Simulation summary

compound; space group; system; functional; remark; result
Sc-doped monoclinic ZrO2 (P21/c) with Sc on 6.25% of cation sites and charge-compensating vacancies on 1.56% of O sites; -; σ = 0, single SQS configuration, Zr30Sc2O63; HSE06; not checked against measurements; "shortest edge of the pseudocubic cell 5.154 Å; middle edge of the pseudocubic cell 5.189 Å; longest edge of the pseudocubic cell 5.318 Å"
methylated amorphous SiO2 as a model for SiOCH, with 2.8 Si–CH3 nm⁻² and 1.4 OH nm⁻²; -; (tert-butyl)(dimethylamino)dimethylsilane adsorbed, surface cell area 1.45 nm²; transition-state theory on HSE06-D3(BJ)//r2SCAN+rVV10; "not checked against measurements; one patch of a glass that a learned potential made; the slab may have a lower form"; "Arrhenius activation energy of molecular desorption (250 °C) 0.82 eV; log10 of the rate constant of molecular desorption in s⁻¹ (150 °C) 9.4; log10 of the rate constant of molecular desorption in s⁻¹ (250 °C) 11.2; log10 of the rate constant of molecular desorption in s⁻¹ (350 °C) 12.5"
bare TiN (100) substrate; -; "surface Ti atom (bonded to 5 N, and to O of the adsorbate; 0.2 Å above the adsorbate-free surface's top heavy atom) beside intact adsorbed MeCHO, areal coverage of 0.86 per square nanometer"; PBEsol ΔSCF on r2SCAN+rVV10 geometries; its lab check passed, but had no case like this; core-level Ti 2p3/2 binding-energy shift (relative to the substrate's own line) 0.62 eV
CH3 adsorbed on the bare (0001) facet of Ru; -; 0.99 intact molecules per nm²; vdW-DF2; the same calculation in r2SCAN+rVV10 missed its lab check; adsorption energy (negative if bound) -1.64 eV
zinc-blende CdS; F-43m; interstitial Na; r2SCAN with HSE06 band edges; a lower state may be missing; "highest stable charge 1 e; lowest stable charge 0.00 e"
A-lanthanum sesquioxide; -; F atom occupying an O lattice site (FO), charge 0, spin 1/2, on the O site with 6 La at a mean 2.73 Å, about C3v symmetry, nucleus: La with 7 O at 2.35 to 2.73 Å, 3.88 Å from the atom with the most spin, mean of 3 alike; HSE06; "hardly checked against measurements for such a metal; this charge is never the stable one; the defect's images may have set the spin's place; the orbital term is left out, and may be large; the isotropic part lacks core polarization"; "isotropic ¹³⁹La hyperfine coupling a 2.20 MHz; axial ¹³⁹La hyperfine coupling b (A∥ = a + 2b) -0.07 MHz"
gas-phase reaction C2H2 → CHC + H; -; -; a collision-limit estimate on r2SCAN-D4//PBE0-D3(BJ) with Lindemann falloff; not checked against measurements; log10 of an upper bound on the rate constant in s⁻¹ (300 °C, in 100 Pa of N2) -36.2
AlN(0001) with 3/4 ML NH2 and 1/4 ML NH3 on the top-layer Al atoms; -; butylphosphonic acid adsorbed, 10 Pa gas pressure, 1.00 nm² cell; transition-state theory on rev-vdW-DF2//r2SCAN+rVV10; "not checked against measurements; the polar slab has an unscreened field"; log10 of the equilibrium fractional coverage by the intact molecule, ignoring reactions (250 °C) -7.3